hexagonal Y$_{3}$PtAl$_{3}$Si$_{2}$ [P$\bar{6}$2m, no. 189] | LDA (remark: doubtful: it includes the strain energy of another functional's geometry) | formation enthalpy -0.9 eV/atom
orthorhombic W$_{4}$Mo$_{4}$Cr [Fmmm, no. 69] | MACE-MPA-0 (machine-learned potential) | formation enthalpy 0.0 eV/atom
rhombohedral InAlTe$_{3}$ [R3m, no. 160] | optB86b-vdW (remark: doubtful: it includes the strain energy of another functional's geometry) | formation enthalpy -0.3 eV/atom
monoclinic Sc$_{8}$Ir$_{4}$ZnIn [C2/m, no. 12] | LDA (remark: doubtful: it includes the strain energy of another functional's geometry) | formation enthalpy -0.7 eV/atom
rhombohedral Zr$_{4}$C$_{3}$P [R$\bar{3}$m, no. 166] | HSE (remark: doubtful: it includes the strain energy of another functional's geometry) | formation enthalpy -1.1 eV/atom
cubic SrCaGa$_{4}$ [F$\bar{4}$3m, no. 216] | r²SCAN+rVV10 | formation enthalpy -0.5 eV/atom
RbNbCl6 [R-3] | r²SCAN | formation enthalpy -1.7 eV/atom
tetragonal Au$_{12}$Cu$_{3}$Zn [P4/mmm, no. 123] | HSE | formation enthalpy -0.1 eV/atom
Hf2Pt [Fd-3m] | BLYP (remark: doubtful: it includes the strain energy of another functional's geometry) | formation enthalpy -0.8 eV/atom
monoclinic CdPbAsSb [Cc, no. 9] | r²SCAN+rVV10 (remark: doubtful: it includes the strain energy of another functional's geometry) | formation enthalpy 0.0 eV/atom
monoclinic Sr$_{2}$Pb$_{4}$TeSe$_{5}$ [C2, no. 5] | BLYP (remark: doubtful: it includes the strain energy of another functional's geometry) | formation enthalpy -1.1 eV/atom
monoclinic Mg$_{2}$CdZnSe$_{4}$ [Cm, no. 8] | HSE | formation enthalpy -1.1 eV/atom